Computed values

compound & space group & case & functional & calculated bandgap energy [eV] \\
\hline
Ga$_{4}$TeSe$_{2}$S & Cm & ε$_{biax}$ = +2.4% in the (001) plane & HSE06@PBE & 1.06 \\
CoNiCuAl3 & Amm2 & +3% shear strain between [100] and [001] & PBEsol & 0.00 \\